Calculated properties

r²SCAN gives tetragonal Ca2InBiN (space group P4/mmm) an optical dielectric constant (real part, 633 nm) of 10 and an optical dielectric constant (imaginary part, 633 nm) of 24.
r²SCAN gives orthorhombic Sc2Pt5Al (space group Pbam) an enthalpy of formation of -1.2 eV/atom.
r²SCAN predicts that Ba3Pd2Cu (space group Pnma) has a Bader partial charge averaged over Ba sites of 1.09 e, a Bader partial charge averaged over Pd sites of -1.37 e and a Bader partial charge averaged over Cu sites of -0.51 e.
r²SCAN gives orthorhombic Tm2Co2Al (space group Immm) a Fermi-level DOS projected onto Tm 5d orbitals (per eV per Tm atom) of 0.57, a Fermi-level DOS projected onto Co 3d orbitals (per eV per Co atom) of 0.75 and a Fermi-level DOS projected onto Al 3p orbitals (per eV per Al atom) of 0.57.
r²SCAN gives orthorhombic La4Ir3Ga (space group Pmm2) a bare Drude plasma energy of 3.13 eV, a smallest principal Drude plasma energy ħω_p of 2.16 eV, a lowest bulk plasmon energy of 11.67 eV, a solar absorptance at zero transmittance of 42 %, a visible light transmission (VLT) through a 10 nm film of 20 % and a bandwidth of hyperbolic dispersion of 0.00 eV.
r²SCAN predicts that tetragonal CaFeIrP2 (space group I-4m2) (remark: With all its spins parallel, the crystal lies 33 meV per spin above this order in r2SCAN, which is far less than in the model. So its spins don't follow the model, and none of these values can be relied on) has an average on-site plus induced spin moment μs per Fe of 1.86 μB.
r²SCAN predicts that Ta3VRu4 (space group Pmmm) has a ⟨V_Bader⟩(Ta) of 13.2 Å^3, a ⟨V_Bader⟩(V) of 10.4 Å^3 and a ⟨V_Bader⟩(Ru) of 18.1 Å^3.
r²SCAN gives cubic HfCo4Ga (space group F-43m) a Fermi-level DOS projected onto Hf 5d orbitals (per eV per Hf atom) of 0.74, a Fermi-level DOS projected onto Co 3d orbitals (per eV per Co atom) of 1.57, a Fermi-level DOS projected onto Ga 4s orbitals (per eV per Ga atom) of 0.047 and a Fermi-level DOS projected onto Ga 4p orbitals (per eV per Ga atom) of 0.86.